DFT results

r2SCAN+rVV10 gives the reaction S-S + HBr → S-Br + H-S of one molecule with one S-S bond in amorphous GeS2 network (at one 2.06 Å bond picked as typical, with the attacked S bonded to 2 S, and the leaving S to 1 S and 1 Ge at an angle of 96° to the bond, at the transition state) (remark: a learned potential made the glass) a QTAIM charge of the attacked S center of 0.10 e, a net atomic charge of the leaving S from Bader analysis of -0.18 e, a Bader charge q of the Br from the incoming molecule of -0.37 e and a Bader charge of the transferred hydrogen of 0.05 e.